Task: estimate the PBEsol result for wurtzite Al0.67Sc0.33N alloyed with Ga at 16.7% of the cation sites ((0001) film at -2% biaxial strain, one quasi-random Al24Sc16Ga8N48 cell) (remark: not checked against measurements).
Answer: static k value perpendicular to the c-axis at fixed strain 10.09 and ε33^S (static) 12.44

Q: What does optB88-vdW//rev-vdW-DF2 give for the SiCl4–MoSi2(110) adsorption system (tetragonal substrate, molybdenum/silicon surface termination) (remark: the same calculation in rev-vdW-DF2 missed its lab check on binding energies)?
A: The harmonic ΔG_ads at 200 °C, 10 Pa is -0.67 eV, the harmonic ΔG_ads at 300 °C, 10 Pa is -0.43 eV and the harmonic ΔG_ads at 400 °C, 10 Pa is -0.20 eV.

Task: estimate the HSE06 on r2SCAN geometries result for the nearest metal to an H on metal at an O vacancy holding one H (charge -1; with two electrons trapped on metals) in a-Ga-Zn-O (cation ratio Ga:Zn = 1:5) (remark: such values missed their lab check; a learned potential made the glass; some sites may ionize in a larger cell; most sites are probably less stable than at charge +1).
Answer: average magnitude of C_Q(⁶⁷Zn) over 5 such Zn sites 19.2 MHz, minimum magnitude of the ⁶⁷Zn quadrupolar coupling constant C_Q over 5 sites where that atom is Zn 11.2 MHz, max abs(C_Q) of ⁶⁷Zn over 5 sites where the atom is Zn 27.2 MHz and SD (1σ) of abs(C_Q) for ⁶⁷Zn over 5 Zn sites 6.4 MHz

Q: What does rev-vdW-DF2 on r2SCAN+rVV10 geometries give for one HF molecule in organosilica glass (SiCOH) with equimolar CH3 and Si (model composition Si22C22O33H66) (at one cell's lowest site, centred 2.61 Å from the nearest atom of the undisturbed glass, closest contact H to O 1.70 Å) (remark: not checked against measurements; the glass is a bond-switching model)?
A: The gas insertion energy E_ins (w.r.t. the free gas, negative for binding) is -0.55 eV.

Task: estimate the LDA result for a 3-layer stack of MoSe2 in AbA CaC AbA stacking (sites lettered from the bottom, anions in capitals) (remark: not checked against measurements; the LDA lacks long-range dispersion).
Answer: interlayer binding energy per interface 12.95 meV/Å²

Task: estimate the r²SCAN result for an O atom (bonded to 3 In and 1 Zn; 3.20 Å from the defect) at an O vacancy (charge +2; the missing O was bonded to 3 In; nearest metals In at 2.3 Å, In at 2.5 Å, In at 2.7 Å, In at 3.2 Å and Ga at 3.5 Å) in amorphous InGaZnO4 generated with a cooling rate of 270 K/ps (remark: such values missed their lab check; a learned potential made the glass).
Answer: ¹⁷O quadrupole coupling constant (C_Q) -2.36 MHz and η (EFG) 0.55

Q: What does r²SCAN give for Si_N in wurtzite gallium nitride (No. 186) (in its lowest form at each charge) (remark: not checked against measurements)?
A: The defect relaxation volume for q = 0 is 17.3 Å3, the strain derivative of the formation energy in charge state 0 under tensile biaxial strain in the (001) plane is -275 meV/%, the lowest slope of formation energy vs. tensile strain among defect orientations, uniaxial stress along [100], charge 0 is -136 meV/% and the dE_f/dε for uniaxial stress ∥ [100] (ε > 0 in tension, q = 0, max. over orientations) is -71 meV/%.

Q: What does r²SCAN give for Ti_Ir in iridium (No. 225) (108-site supercell)?
A: The partial charge on titanium from Bader analysis is 1.58 e, the shortest Ti-Ir interatomic distance is 2.71 Å, the offset Δr(Ti) from the lattice site is 0.00 Å, the number of nearest neighbors of the Ti atom is 12, the relaxation volume is 0.2 Å3 and the isotropic part of the elastic dipole tensor is 0.6 eV.